First-principles data

Crystal & Case & Theory & Remark & O 1s XPS binding energy shift vs. the mean over O atoms in the defect-free film [eV] \\
\hline
amorphous InGaZnO4 quenched at 270 K/ps & O atom (neighbours Ga at 1.83 Å (which has 4 O), Ga at 1.86 Å (3 O), Zn at 1.97 Å (4 O); 3.02 Å from the defect) at an O vacancy (charge 0; the missing O was bonded to 1 In, 1 Ga and 1 Zn; nearest metals Zn at 1.3 Å, Ga at 2.0 Å, In at 2.4 Å, Ga at 3.2 Å and Ga at 3.5 Å) & LAK ΔSCF on r²SCAN geometries & not checked against measurements; a learned potential made the glass & 0.45 \\